Simulation summary

hafnium aluminum tin nitride (Hf4AlSnN2) in P-6m2 by DFT (r2SCAN) (remark: metallic, and in good metals electrons carry most of the heat) => Pugh's ratio B/G 1.59, longitudinal sound velocity 5.14 km/s, shear wave velocity 3.01 km/s, average sound velocity 3.33 km/s, θD 393 K, minimum lattice thermal conductivity κ_min 0.97 W m-1 K-1
Sc-Co-Pt compound Sc5Co4Pt in P4/mmm by DFT (r2SCAN) (remark: metallic, and in good metals electrons carry most of the heat) => Pugh's ratio B/G 1.69, longitudinal sound velocity 5.34 km/s, shear wave velocity 3.07 km/s, average sound velocity 3.41 km/s, θD 403 K, minimum lattice thermal conductivity κ_min 1.0 W m-1 K-1
C10H15N5O2 in P-1 by r²SCAN+rVV10 => Pugh's ratio B/G 2.03, longitudinal sound velocity 3.78 km/s, shear wave velocity 2.06 km/s, average sound velocity 2.30 km/s, θD 335 K, minimum lattice thermal conductivity κ_min 1.1 W m-1 K-1
B2 SmCd by DFT (r2SCAN) (remark: metallic, and in good metals electrons carry most of the heat) => Pugh's ratio B/G 2.53, longitudinal sound velocity 3.28 km/s, shear wave velocity 1.67 km/s, average sound velocity 1.87 km/s, θD 185 K, minimum lattice thermal conductivity κ_min 0.41 W m-1 K-1
palladium bismuth selenide (Pd5BiSe) in P4/mmm by DFT (r2SCAN) (remark: metallic, and in good metals electrons carry most of the heat) => Pugh's ratio B/G 5.67, longitudinal sound velocity 3.84 km/s, shear wave velocity 1.45 km/s, average sound velocity 1.65 km/s, θD 189 K, minimum lattice thermal conductivity κ_min 0.56 W m-1 K-1
aluminium monoselenide (AlSe) in P6_3/mmc by r²SCAN+rVV10 => Pugh's ratio B/G 1.67, longitudinal sound velocity 3.98 km/s, shear wave velocity 2.29 km/s, average sound velocity 2.55 km/s, θD 259 K, minimum lattice thermal conductivity κ_min 0.56 W m-1 K-1
Mg2RuH6 in Fm-3m by DFT (r2SCAN) => Pugh's ratio B/G 1.42, longitudinal sound velocity 6.63 km/s, shear wave velocity 4.00 km/s, average sound velocity 4.42 km/s, θD 658 K, minimum lattice thermal conductivity κ_min 2.0 W m-1 K-1
Y-Sc-Ru compound Y3ScRu8 in R3m by DFT (r2SCAN) (remark: metallic, and in good metals electrons carry most of the heat) => Pugh's ratio B/G 5.80, longitudinal sound velocity 4.86 km/s, shear wave velocity 1.82 km/s, average sound velocity 2.07 km/s, θD 238 K, minimum lattice thermal conductivity κ_min 0.71 W m-1 K-1
indium hafnium iodide (In2HfI6) in R-3 by r²SCAN+rVV10 => Pugh's ratio B/G 2.91, longitudinal sound velocity 1.95 km/s, shear wave velocity 0.95 km/s, average sound velocity 1.06 km/s, θD 93 K, minimum lattice thermal conductivity κ_min 0.18 W m-1 K-1
calcium rhodium phosphide (Ca5Rh19P12) in P-62m by DFT (r2SCAN) (remark: metallic, and in good metals electrons carry most of the heat) => Pugh's ratio B/G 2.58, longitudinal sound velocity 5.99 km/s, shear wave velocity 3.03 km/s, average sound velocity 3.39 km/s, θD 411 K, minimum lattice thermal conductivity κ_min 1.1 W m-1 K-1
Sr-Ag-Zn compound SrAg10Zn2 in Fmmm by DFT (r2SCAN) (remark: metallic, and in good metals electrons carry most of the heat) => Pugh's ratio B/G 3.63, longitudinal sound velocity 3.59 km/s, shear wave velocity 1.61 km/s, average sound velocity 1.82 km/s, θD 204 K, minimum lattice thermal conductivity κ_min 0.54 W m-1 K-1
Y4CoGa in C2/c by DFT (r2SCAN) (remark: metallic, and in good metals electrons carry most of the heat) => Pugh's ratio B/G 2.42, longitudinal sound velocity 3.82 km/s, shear wave velocity 1.97 km/s, average sound velocity 2.21 km/s, θD 221 K, minimum lattice thermal conductivity κ_min 0.49 W m-1 K-1
Sc5Sb3S in P6_3/mcm by DFT (r2SCAN) (remark: metallic, and in good metals electrons carry most of the heat) => Pugh's ratio B/G 1.61, longitudinal sound velocity 5.39 km/s, shear wave velocity 3.14 km/s, average sound velocity 3.48 km/s, θD 374 K, minimum lattice thermal conductivity κ_min 0.85 W m-1 K-1
Pr2Sn2O7 in Fd-3m by DFT (r2SCAN) => Pugh's ratio B/G 1.93, longitudinal sound velocity 6.61 km/s, shear wave velocity 3.65 km/s, average sound velocity 4.07 km/s, θD 505 K, minimum lattice thermal conductivity κ_min 1.3 W m-1 K-1
Ag6TiF12 in R-3 by DFT (r2SCAN) (remark: metallic, and in good metals electrons carry most of the heat) => Pugh's ratio B/G 6.72, longitudinal sound velocity 3.67 km/s, shear wave velocity 1.29 km/s, average sound velocity 1.47 km/s, θD 178 K, minimum lattice thermal conductivity κ_min 0.58 W m-1 K-1
yttrium bismuth telluride (YBiTe3) in R3m by r²SCAN+rVV10 => Pugh's ratio B/G 1.54, longitudinal sound velocity 2.93 km/s, shear wave velocity 1.73 km/s, average sound velocity 1.91 km/s, θD 175 K, minimum lattice thermal conductivity κ_min 0.33 W m-1 K-1